First-principles data

1. a-Al2O3 slab with 7.2 surface OH per nm², reaction [C6H4N3]* + Mo(CO)6 → [C6H4N3]Mo(CO)5* + CO at a full inhibitor layer of benzotriazole (bound by benzotriazole + OH* → C6H4N3* + H2O; 3.6 per nm²), less one molecule per cell,, 1.11 nm² cell, gas at 10 Pa: transition-state theory on rev-vdW-DF2//r2SCAN+rVV10 (remark: not checked against measurements; an unconfirmed saddle; one patch of a glass that a learned potential made; the slab has a lower form; with estimated vibrations) Arrhenius activation energy referenced to the adsorbed state at 250 °C 1.39 eV, log10 of the first-order rate constant for reaction of the adsorbed species, in s⁻¹, at 250 °C -1.0, log10 of the reverse rate constant in s⁻¹ at 250 °C 4.4, log10 of the probability of reaction per gas-surface collision at 250 °C -13.5
2. the reaction ScCp3(g) + 6 Al(CH3)3(g) → Al3Sc(s) + 3 AlCp(g) + 18 CH3(g): rev-vdW-DF2 (remark: this method missed its lab check, putting depositions too far uphill) reaction energy (electronic) 35.79 eV, reaction free energy at 200 °C with each gas at 1 bar 25.18 eV, reaction free energy at 300 °C with each gas at 1 bar 23.31 eV, reaction free energy at 400 °C with each gas at 1 bar 21.47 eV
3. the reaction AlH(CH3)2Cl* → AlH(CH3)Cl* + CH3* on Al/Ir-terminated IrAl(110): RPBE//rev-vdW-DF2 (remark: this method puts whole depositions too far uphill; a bond is so stretched that an adsorbate may be little more than its pieces) reaction energy at infinite separation of the adsorbed species -0.47 eV
4. bare GaN(11-20), reaction AlCl3(g) → AlCl2* + Cl* (dissociative adsorption; AlCl2 goes to the N atom and Cl to the Ga atom) at two bonded surface atoms (bare Ga and bare N), 1.14 nm² cell: HSE06-D3(BJ)//r2SCAN+rVV10 (remark: r2SCAN+rVV10 missed its lab check on barriers) transition-state energy above the adsorbed reactants 1.62 eV, energy of the transition state with respect to the infinitely separated reactants -2.07 eV, reverse barrier 0.17 eV